{"compound": "W(110) (clean surface)", "system": "surface W atom (bonded to 10 W, and to C of the adsorbate; 0.1 Å above the adsorbate-free surface's top heavy atom) beside intact adsorbed pyridine, θ = 0.88 nm⁻²", "method": "r2SCAN on r2SCAN+rVV10 geometries", "ground-state Bader charge of W [e]": 0.32, "Bader charge on W in the core-hole state, including the charge of the hole [e]": -0.27}